Calculated properties

Formula; Symmetry; Case; Functional; Remark; Result
monoclinic ZrO2; P21/c; Sc on Zr's site next to interstitial H, charge +1, spin 1/2, about C1 symmetry, nucleus: O with 3 Zr at 2.06 to 2.17 Å, 2.8 Å from the atom with the most spin; r2SCAN on HSE06 geometries; "a lower, rearranged state exists; in a test radical the isotropic part was over 25% off the all-electron value"; "isotropic ¹⁷O HFCC -5.94 MHz; ¹⁷O dipolar hyperfine coupling T (A∥ = a_iso + 2T) -6.45 MHz"
monoclinic HfO₂; P2₁/c; niobium-for-hafnium substitution complexed with a magnesium-for-hafnium substitution, charge -2, spin 1/2, about C1 symmetry, nucleus: O with 1 Nb at 2.04 Å and 2 Hf at 2.04 to 2.14 Å, 2.04 Å from the atom with the most spin; PBEsol on HSE06 geometries; -; "isotropic ¹⁷O HFCC 3.57 MHz; ¹⁷O dipolar hyperfine coupling T (A∥ = a_iso + 2T) -3.28 MHz; CQ(¹⁷O) -1.28 MHz; Voronoi atomic spin population ρ 0.032 electrons"